Calculated properties

Ge₃Si₅ in Cm, neutral vacancy on the Si sublattice (site 5 of 5), 32-atom cell
functional: DFT (LDA)
calculated gap between filled and empty levels: 0.000 eV

ferroelectric LiTaO3 in R3c, (11-20) surface, 7.7 Å film
functional: DFT-PBEsol
electron affinity: 3.91 eV

CHf₂N in P1̄, substitutional B impurity at the C site, 1 in 8
functional: DFT-r2SCAN
lattice constant a: 3.251 Å
lattice constant b: 5.627 Å
lattice constant c: 5.628 Å
mean distance from the doped site to its 6 nearest neighbours: 2.306 Å
change in volume per atom: 0.704 %

MoSeTe in Pm, substitutional Sb impurity at the Te site (site 3 of 4), 25% Sb
functional: r²SCAN+D3(BJ)
remark: doubtful: two programs disagree under rev-vdW-DF2
lattice constant a: 6.119 Å
lattice constant b: 3.327 Å
lattice constant c: 13.59 Å
change in volume per atom: -1.130 %

Al₄SSe₃ in P3m1, substitutional Ge impurity at the Al site (site 3 of 4), 1 in 16
functional: PBE+D3
remark: doubtful: it includes the strain energy of another functional's geometry
substitution energy: 1.76 eV

CNNbTa in Pmm2, (100) surface, 7.8 Å film
functional: DFT (LDA)
remark: doubtful: it includes the strain energy of another functional's geometry
surface energy: 3.19 J/m2

Al₆AsP₅ in Pmm2, neutral vacancy on the P sublattice (site 2 of 3), 24-atom cell, from the pure elements
functional: DFT-r2SCAN
remark: doubtful: it includes the strain energy of another functional's geometry
formation energy: 4.79 eV

C₃Ta₂Zr in P3̄m1, (101̄0) surface, 5.6 Å film
functional: DFT-PBE
mean distance to the nearest neighbour: 2.044 Å
distance between the film's outermost nuclei: 4.338 Å
shortest distance between two atoms: 1.986 Å

BiSbSeTe₂ in P2₁/m, 2D form, 1 layer
functional: r²SCAN+rVV10
ionization energy: 5.32 eV

1T-hafnium(IV) selenide in P3̄m1
functional: HSE06@PBE
calculated widest gap near the Fermi level: 1.039 eV
calculated gap between filled and empty levels: 1.039 eV
expt.: band gap 1.1 eV

Co₄Cu₅Ni₂Pt in Pmm2
functional: DFT (LDA)
remark: doubtful: it includes the strain energy of another functional's geometry
formation energy: 0.13 eV/atom

NaAlSi, (100) film, about 8 Å thick, with Mg for the outermost Al
functional: DFT-r2SCAN
density of states within about 0.2 eV of the Fermi level: 0.501 states/eV per atom